Computed values

Calculations on Cu_Ga with added H near the a-HfO₂/a-InGaZnO₄ interface (3.1 Å from interface 1 on the amorphous InGaZnO₄ side) with HISS (remark: one site in one model; shallow levels aren't counted) yield a stable charge with the Fermi level at the VBM of amorphous InGaZnO4 of 1 e and a stable charge with the Fermi level at the CBM of amorphous InGaZnO4 of 0.00 e.